Simulation summary

At the PBEsol on rescaled r2SCAN geometries level, F in an interstitial position in orthorhombic ZrSi₂ (space group Cmcm, orthorhombic) (F₂ partial pressure of 1 bar, provided no compound precipitates) (remark: not checked against measurements; beyond the dilute limit, so only a formal value) shows a log10 of the equilibrium concentration of dissolved F in atoms per host atom at 100 °C of 1.2 and a log10 of the equilibrium concentration of dissolved F in atoms per host atom at 400 °C of -1.3.